Within DFT (r2SCAN), an O vacancy with added F near the interface of nitrided SiO2 on the polar faces of 4H-SiC (0.9 Å into the amorphous SiO2 from interface 1, the Si face, (0001), of 4H-SiC against nitrided SiO2) (remark: one site in one model; not checked against measurements) is found to have a binding energy (positive if bound) relative to interstitial F 5.3 Å into the amorphous SiO2 (Fermi level at the VBM of 4H-SiC) of 4.70 eV, a binding energy (positive if bound) relative to interstitial F 5.3 Å into the amorphous SiO2 (Fermi level at mid-gap of 4H-SiC) of 2.09 eV and a binding energy (positive if bound) relative to interstitial F 5.3 Å into the amorphous SiO2 (Fermi level at the CBM of 4H-SiC) of 0.49 eV.